Computed values

Measurements on PtAl (P213) find a density of 12.8 g/cm³ (X-ray). According to r²SCAN, B20 PtAl has a ρ$_{calc}$ of 12.70 g cm⁻³, an energy relative to competing phases of -82 meV/atom, a cohesion energy of 5.75 eV/atom and an electronic density of states at the Fermi level N(E$_{F}$) of 0.14 per eV per atom.

At the r2SCAN+rVV10 level, MgCdCl4 (space group P2/m) shows a ρ$_{calc}$ of 3.28 g cm⁻³, an energy relative to competing phases of 10 meV/atom and a cohesion energy of 3.22 eV/atom.

At the PBE level, LiIr$_{3}$ (space group P$\bar{6}$m2) shows a ρ$_{calc}$ of 17.00 g cm⁻³, a cohesion energy of 5.92 eV/atom and an electronic density of states at the Fermi level N(E$_{F}$) of 1.09 per eV per atom.

At the r2SCAN+rVV10 level, Cs$_{2}$Pd$_{3}$P$_{2}$ (space group P$\bar{3}$m1) shows a ρ$_{calc}$ of 4.59 g cm⁻³, an energy relative to competing phases of 393 meV/atom, a cohesion energy of 3.30 eV/atom and an electronic density of states at the Fermi level N(E$_{F}$) of 0.57 per eV per atom.